formula  space group  case  functional  result
Pt3S8V  P-3m1  rhodium substitutional on platinum (site 1 of 2), 1 in 9  SOGGA  electronic density of states near the Fermi level (within about 0.4 eV) 0.353 states/eV per atom; spin polarisation in the vicinity of the Fermi level 48.14 %; M_tot per cell 3.357 μ_B; highest spin moment of any atom 1.204 μ_B
ordered Zr0.5Ti0.5SSe  P2/m  two-dimensional crystal, 2 layers  mBEEF  IP 6.07 eV